DFT results

evGW@r²SCAN gives BiLi4RbCsSb [Pmm2] (at 4 GPa) a computed smallest direct gap of 2.048 eV. CHGNet 0.3.0 (machine-learned potential) gives Au2Pt [C2/m] (+2.4% uniaxial strain parallel to [100]) (remark: without LO-TO splitting) a top optical phonon of 113 cm⁻¹. PBEsol gives Nb2Co3Cu [R-3m] an energy of formation of -0.09 eV per atom. r²SCAN gives K2AgF3 [Immm] a density of 3.898 g/cm³, a mean distance to the nearest neighbour of 2.524 Å, a lattice constant a of 3.668 Å, a lattice constant b of 5.211 Å, a lattice constant c of 10.83 Å and a mean distance from the K site to its 6 nearest neighbours of 2.619 Å. HSEsol gives SnHgCu2Te4 [I-42m] a computed smallest direct gap of 0.283 eV. SevenNet-0+D3(BJ) (machine-learned potential) gives La2Pb2SO3Cl2 [Pm] (remark: doubtful: the cell and its end members may not have kept one structure) an energy of mixing from LaPbO2Cl and LaPbS2Cl in the P21/m structure of 73.52 meV/atom. HSE03 predicts that BaIrSiO6 [P312] (-2% uniaxial strain along [11-20]) has a volume of 13.7 Å³ per atom. r²SCAN gives SrLiAs [P63/mmc] a mean electron mass of 0.43 electron masses.